First-principles data

RPBE//r2SCAN+rVV10 predicts that the reaction PH3(g) → PH2* + H* (dissociative adsorption) at two bonded surface atoms (bare Si and bare Si) on otherwise H-passivated Si(110) surface (1.25 nm² slab cell) (remark: r2SCAN+rVV10 missed its lab check on barriers) has an activation energy from the adsorbed state of 0.55 eV, a transition state energy with respect to the isolated reactants of 0.08 eV and a reverse barrier of 1.82 eV. rev-vdW-DF2//r2SCAN+rVV10 predicts that the reaction O-SiMe2(NMe2)* + H2O + H2O → O-SiMe2(OH)* + HNMe2 + H2O (co-reactant's ligand exchange; following O-H* + SiMe2(NMe2)2 → O-SiMe2(NMe2)* + HNMe2; the grafted Si is bonded to one O of the surface) on α-cristobalite SiO₂(101) with single silanols (one OH per surface Si) at 4.9 per nm² (1.63 nm² slab cell) (remark: r2SCAN+rVV10 missed its lab check on barriers) has an activation energy from the adsorbed state of 0.71 eV, a transition state energy with respect to the isolated reactants of 0.01 eV, an E_a,rev (from adsorbed products) of 1.10 eV and an overall kinetic barrier for reaction and desorption (largest cumulative climb between any state and a later one) of 0.90 eV.